cubic Y2O3 (Ia-3), Al on Y's site, charge -1, spin 1/2, on the Y site with 6 O at a mean 2.28 Å, about C1 symmetry, nucleus: Y with 6 O at 2.22 to 2.38 Å, 3.83 Å from the atom with the most spin
functional: HSE06
remark: hardly checked against measurements for such a metal; the orbital term is left out, and may be large; the isotropic part lacks core polarization
⁸⁹Y hyperfine A-tensor eigenvalue of smallest magnitude: -12.7 MHz
⁸⁹Y principal hyperfine coupling constant (intermediate in magnitude): -13.4 MHz
yttrium-89 principal hyperfine coupling of greatest magnitude: -18.9 MHz